amorphous In-Zn oxide (In:Zn = 5:1), In atom (bonded to 6 O at 2.07 to 2.58 Å), defect-free, quenched sample 4
functional: LAK on r2SCAN geometries
remark: such values missed their lab check, which had only other elements; a learned potential made the glass
¹¹⁵In quadrupole coupling C_Q (eQV_zz/h): 159 MHz

indium zinc oxide (amorphous, 2 In per 1 Zn), In atom (with a share of the trapped electrons; neighbours O at 2.12, 2.15, 2.18 and 2.20 Å; nearest metal In at 2.77 Å; 4.55 Å from the defect) at interstitial H (charge -1; as a hydroxyl; nearest metals In at 2.5 Å, Zn at 2.5 Å, In at 2.6 Å, In at 2.7 Å and In at 3.0 Å)
functional: r2SCAN meta-GGA
remark: such values missed their lab check, which had only other elements; a learned potential made the glass; it may ionize in a larger cell; metals trap two of the electrons, and in HSE06 such forms are almost never as stable as charge +1
¹¹⁵In quadrupole coupling C_Q (eQV_zz/h): -154 MHz
quadrupolar asymmetry parameter η<sub>Q</sub>: 0.66